Computed values

According to DFT-PBE, Cs2LiSbS4 in Fddd has a heat of formation of -0.90 eV atom⁻¹.
At the DFT (r2SCAN) level, CeCoRuAs$_2$ in Cmme, #67 shows a heat of formation of -0.76 eV atom⁻¹.
At the r2SCAN+rVV10 level, CuCrZr$_2$Se$_4$ in P$\bar{3}$m1, #164 shows a net spin moment of 0.00 μB per atom.
According to DFT (r2SCAN), BaEuSi$_4$ in P$\bar{3}$m1, #164 has a heat of formation of -0.47 eV atom⁻¹.